First-principles data

Calculations on (V_O + S) near the interface of amorphous SiO₂ with overlying orthorhombic Hf₀.₅Zr₀.₅O₂(100) (d = 0.7 Å from interface 1, in the o-Hf₀.₅Zr₀.₅O₂ region) with hybrid DFT (HSE06) (remark: one site in one model; a metastable level; includes a wider rearrangement of the stack; this method missed its lab check) yield a trap energy above the o-Hf₀.₅Zr₀.₅O₂ valence band maximum, +4/+3 transition of 2.13 eV and a trap energy above the o-Hf₀.₅Zr₀.₅O₂ valence band maximum, +3/+2 transition of 1.43 eV.
With DFT (r2SCAN), we obtain for a V_O–2H complex near the o-Hf₀.₅Zr₀.₅O₂(100)/a-Al₂O₃ interface (depth in a-Al₂O₃ = 0.7 Å, relative to interface 1) (remark: one site in one model; the same calculation in HSE06 missed its lab check) a trap energy above the o-Hf₀.₅Zr₀.₅O₂ valence band maximum, +2/0 transition of 3.03 eV.